formula  symmetry  system  theory  remark  result
Cu6SnSb  Pmm2, No. 25  -  PET-OMAD-S (machine-learned potential)  without LO-TO splitting  highest zone-center phonon frequency 212 cm-1
Hf2CoNi3Si4  C222  -  SevenNet-0 (machine-learned potential)  -  formation energy -0.78 eV/atom
RuH3  R-3c  -  PET-OMat-S (machine-learned potential)  -  formation energy 0.35 eV/atom
VMoS4  P-6m2  on the lattice of TaMoS4  r2SCAN+rVV10  -  density of states within about 0.2 eV of the Fermi level 0.133 states/eV per atom; spin polarisation near the Fermi level -48.19 %; largest spin moment on one atom 1.026 μB